Calculated properties

Within r2SCAN meta-GGA, Cs2BiF6 (P-3m1, No. 164) (remark: doubtful: the average over energy may be far from the value at the Fermi level itself, and can even change the other way) is found to have an electronic DOS in a window of about ±0.4 eV centered on the Fermi energy of 0.305 states/eV per atom.

Within r2SCAN+SOC, Co2PdAl3 (P-3m1) is found to have an electronic DOS in a window of about ±0.4 eV centered on the Fermi energy of 0.291 states/eV per atom, a largest atomic spin magnetic moment of 0.964 μ_B and a largest magnitude of the atomic orbital moment μ_L of 0.029 μ_B.

Within rVV10, Hg3Ga3S3Te2Se (P31m, No. 157) is found to have an electronic DOS in a window of about ±0.4 eV centered on the Fermi energy of 0.248 states/eV per atom.

Within TASK, Ga2Al3O8 (C2/m, No. 12) (+2% (010) biaxial strain, out-of-plane dimension fixed) is found to have an electronic DOS in a window of about ±0.4 eV centered on the Fermi energy of 0.415 states/eV per atom.

VPd3 (R-3m, No. 166) was studied in AM05, where its electronic DOS in a window of about ±0.4 eV centered on the Fermi energy equals 1.051 states/eV per atom, its spin polarization P close to the Fermi level equals 75.16 % and its largest atomic spin magnetic moment equals 1.294 μ_B.

Within HSEsol, Y2AlN (C2/m) is found to have an electronic DOS in a window of about ±0.4 eV centered on the Fermi energy of 0.389 states/eV per atom.

Within r2SCAN meta-GGA, Au3Sn6BiSb2 (C2/m, No. 12) (+1.5% [001] uniaxial strain, lateral dimensions fixed) is found to have an electronic DOS in a window of about ±0.4 eV centered on the Fermi energy of 0.445 states/eV per atom.

MnV2S4 (P-1) was studied in PBEsol+SOC (remark: not the ground state), where its electronic DOS in a window of about ±0.4 eV centered on the Fermi energy equals 0.757 states/eV per atom, its largest atomic spin magnetic moment equals 2.771 μ_B and its largest magnitude of the atomic orbital moment μ_L equals 0.028 μ_B.

Within r2SCAN meta-GGA, ordered ZrMoAl0.75Ga0.25 (Amm2, No. 38) (+2.4% (001) biaxial strain, out-of-plane dimension fixed) is found to have an electronic DOS in a window of about ±0.4 eV centered on the Fermi energy of 0.533 states/eV per atom and a mean in-plane stress (negative in compression) of 7.694 GPa.

Within r2SCAN+D3(BJ), ZrNbPd2Ga2 (Pm, No. 6) is found to have an electronic DOS in a window of about ±0.4 eV centered on the Fermi energy of 0.504 states/eV per atom and a mixing enthalpy with respect to I4mm NbPdGa and I4mm ZrPdGa of 5.148 meV per atom.

TiMoS4 (Pm) was studied in M11-L, where its electronic DOS in a window of about ±0.4 eV centered on the Fermi energy equals 0.561 states/eV per atom.

Cu3Au-type Pt3Sn was studied in HSE06 hybrid DFT, where its electronic DOS in a window of about ±0.4 eV centered on the Fermi energy equals 0.240 states/eV per atom and its highest zone-center phonon frequency of the computed cell equals 182.2 cm-1.

Within DFT (PBEsol), ScMnNiRh (Pmmm, No. 47) is found to have an electronic DOS in a window of about ±0.4 eV centered on the Fermi energy of 0.497 states/eV per atom, a spin polarization P close to the Fermi level of -18.88 %, a highest zone-center phonon frequency of the computed cell of 296.9 cm-1, a largest atomic spin magnetic moment of 3.640 μ_B and a mixing enthalpy with respect to P4/mmm ScMnRh2 and P4/mmm ScMnNi2 of -7.115 meV per atom.

B1-MoN was studied in HSE03, where its electronic DOS in a window of about ±0.4 eV centered on the Fermi energy equals 0.701 states/eV per atom and its highest zone-center phonon frequency of the computed cell equals 403.6 cm-1.

Within optB86b-vdW, V5NbC2N4 (Amm2, No. 38) (using the Ta5NbC2N4 cell parameters) is found to have an electronic DOS in a window of about ±0.4 eV centered on the Fermi energy of 0.444 states/eV per atom.

Within r2SCAN+SOC, LuRu2GeSi (Fmm2, No. 42) is found to have an electronic DOS in a window of about ±0.4 eV centered on the Fermi energy of 0.450 states/eV per atom.

Within AM05, Ca9Te2Se (C2/m, No. 12) is found to have an electronic DOS in a window of about ±0.4 eV centered on the Fermi energy of 0.815 states/eV per atom.

Within r2SCAN meta-GGA, Sb2Ga2Al3As7 (R3m) is found to have an electronic DOS in a window of about ±0.4 eV centered on the Fermi energy of 0.310 states/eV per atom.

YTiGe (P4/nmm) was studied in vdW-DF-cx, where its electronic DOS in a window of about ±0.4 eV centered on the Fermi energy equals 1.070 states/eV per atom.

Within LDA (VWN), Zr3CuAu2Ga3Sn3 (P-1) is found to have an electronic DOS in a window of about ±0.4 eV centered on the Fermi energy of 0.411 states/eV per atom.

ordered VNi2Al1.5Ga1.5 (I4/mmm, No. 139) was studied in HSE06 hybrid DFT, where its electronic DOS in a window of about ±0.4 eV centered on the Fermi energy equals 0.353 states/eV per atom and its mixing enthalpy with respect to P4/mmm VNi2Al3 and P4/mmm VNi2Ga3 equals -5.992 meV per atom.

TaSe2 (P-6m2, No. 187) (-1% biaxial strain parallel to (0001)) was studied in DFT-LDA, where its electronic DOS in a window of about ±0.4 eV centered on the Fermi energy equals 0.673 states/eV per atom.

Within HISS, Co6Zn3Si2Ge (Cmmm, No. 65) is found to have an electronic DOS in a window of about ±0.4 eV centered on the Fermi energy of 0.323 states/eV per atom and a mixing enthalpy with respect to P4/mmm Co2ZnSi and P4/mmm Co2ZnGe of 8.611 meV per atom.

Within DFT (PBEsol), AgPS (Pnma, No. 62) (+2.4% (001) biaxial strain, out-of-plane dimension fixed) is found to have an electronic DOS in a window of about ±0.4 eV centered on the Fermi energy of 0.079 states/eV per atom, an energy relative to the unstrained structure of 9.793 meV per atom and a mean in-plane stress (negative in compression) of 3.066 GPa.